First-principles data

alpha-quartz SiO2 (space group P3221, No. 154), germanium dopant on a silicon site (Ge_Si), total magnetic moment 0 μB for q = 0 and 1 μB for q = -1 | DD-r²SCAN (remark: the same atoms are lower as another defect; one vibration describes it poorly; from an extrapolated curve; such values missed their lab check) | S_HR in charge state -1, from the geometry of charge state 0 84
otherwise H-covered 4H-SiC(0001), reaction SiH2Cl2(g) → SiH2Cl* + Cl* (dissociative adsorption) at two neighbouring top atoms (bare Si and bare Si), 0.98 nm² cell | transition-state theory on r²SCAN+rVV10 (remark: this method missed its lab check on barriers; a spin crossing wasn't calculated; its electronic state is in doubt) | log10 r (r in s⁻¹ per free site), from the gas phase at 1 Torr and 1100 °C 2.4 | log10 r (r in s⁻¹ per free site), from the gas phase at 1 Torr and 1350 °C 2.5 | log10 r (r in s⁻¹ per free site), from the gas phase at 1 Torr and 1600 °C 2.5
InGaZnO4 (amorphous, quench rate = 270 K/ps), 12 O atoms (those within 4 Å of the defect) at interstitial H (charge -1; as H on metal; nearest metals Ga at 1.6 Å, Ga at 2.0 Å, In at 2.6 Å, Zn at 3.5 Å and Zn at 3.5 Å) | r2SCAN (remark: not checked against measurements; a learned potential made the glass; usually not the lowest form at this charge; without the cell's charged background, about 0.2 eV higher per unit of positive charge) | initial-state contribution to the mean oxygen 1s binding-energy shift from the same atoms in the absence of the defect -0.14 eV
surface reaction CCHCH2CCCHCHC_ads → CCH2CHC_ads + CCHCHC_ads over Ru(0001) | harmonic transition-state theory on rev-vdW-DF2 (remark: this method missed its lab check on barriers; close to its periodic image, so may depend on the cell's size) | log10 of the rate constant of the forward reaction in s⁻¹ at 200 °C 4.6 | log10 of the rate constant of the forward reaction in s⁻¹ at 300 °C 6.1 | log10 of the rate constant of the forward reaction in s⁻¹ at 400 °C 7.2 | log10 of the reverse reaction rate per site in s⁻¹ at unit coverages and 300 °C 1.1
Re2Al (space group I4/mmm), off-center C on Al's site | LAK + defect scattering theory (remark: not checked against measurements; spin-orbit coupling would change it) | Δρ_0,avg/c in the dilute limit 18.0 μΩ cm per at.%
Pca2₁ Hf0.5Zr0.5O2 with 6.25% La on cation sites, compensated by vacancies on 1.56% of O sites, (111) film with ε_xx = ε_yy = +1% in the film plane, one quasirandom Hf15Zr15La2O63 supercell, monodomain, index 1 for the long axis, index 3 for the polarization direction relative to fluorite | r2SCAN (remark: not checked against measurements) | piezoelectric charge constant d33,f of a clamped film, perpendicular to the film plane -2.99 pm/V
amorphous In-Ga-Zn oxide (In:Ga:Zn = 1:4:1), 102 O atoms, defect-free, quenched sample 2 | r2SCAN (remark: not checked against measurements; a learned potential made the glass) | mean O 1s core-level binding-energy shift in the initial-state approximation for the 19 sites coordinated by 2 Ga and 1 Zn, referenced to the mean of all O sites -0.14 eV | mean O 1s core-level binding-energy shift in the initial-state approximation for the 4 sites coordinated by 2 Ga and 2 Zn, referenced to the mean of all O sites 0.30 eV | mean initial-state 1s binding energy of the 21 O atoms bound to 3 Ga minus that of all O atoms 0.10 eV | mean O 1s core-level binding-energy shift in the initial-state approximation for the 3 sites coordinated by 3 Ga and 1 Zn, referenced to the mean of all O sites 0.79 eV | mean initial-state 1s binding energy of the 4 O atoms bound to 4 Ga minus that of all O atoms 0.07 eV | mean O 1s core-level binding-energy shift in the initial-state approximation for the 7 sites coordinated by 2 In and 1 Ga, referenced to the mean of all O sites -0.45 eV
surface reaction SiF(CH3)3_ads → SiF(CH3)2_ads + CH3_ads over Ir(111) | RPBE//rev-vdW-DF2 | E_TS − E(gas-phase reactant) 1.77 eV